DFT results

## orthorhombic ScPb2TaO6 (Pmm2), +1% uniaxial strain along [001]
DFT (PBE) results
E_strain: 0.096 meV per atom
tension-positive uniaxial stress: 0.407 GPa